Simulation summary

[r2SCAN+SOC] V3WAl2C2 (P3m1), neutral tungsten vacancy, 32-atom cell: density of states within about 0.4 eV of the Fermi level = 0.499 states/eV per atom
[SOGGA11] CaRhAl5 (P4/mmm), Cd substituting for Al (12-fold site), 1 in 20: density of states within about 0.4 eV of the Fermi level = 0.385 states/eV per atom
[DFT (PBEsol)] RhMn3Te8, neutral rhodium-on-manganese antisite defect in a sheet, 36-atom cell: density of states within about 0.4 eV of the Fermi level = 0.438 states/eV per atom, spin polarisation near the Fermi level = -5.23 %, net spin moment of the cell = 20.58 μB, largest spin moment on one atom = 2.830 μB
[hybrid DFT (HSE06)] Zn13Al2 (R-3m), neutral aluminum-on-zinc antisite defect (9-fold site), 30-atom cell: density of states within about 0.4 eV of the Fermi level = 0.224 states/eV per atom
[r2SCAN+rVV10] Sn5Ge3Si4 (Pm), neutral silicon-on-tin antisite defect (site 5 of 5), 24-atom cell: density of states within about 0.4 eV of the Fermi level = 0.070 states/eV per atom
[HSEsol] TaAl (I41/amd), germanium atom occupying an aluminum lattice site, 1 in 18: density of states within about 0.4 eV of the Fermi level = 0.440 states/eV per atom
[hybrid DFT (HSE06)] HfNbV2C4 (R3m), B substituting for C (site 8 of 8), 4.17% B: density of states within about 0.4 eV of the Fermi level = 0.278 states/eV per atom
[DFT (PBEsol)] CrFeCo2 (P4/mmm), neutral cobalt vacancy, 32-atom cell (remark: doubtful): density of states within about 0.4 eV of the Fermi level = 1.050 states/eV per atom, spin polarisation near the Fermi level = -37.69 %, net spin moment of the cell = 10.47 μB, largest spin moment on one atom = 1.915 μB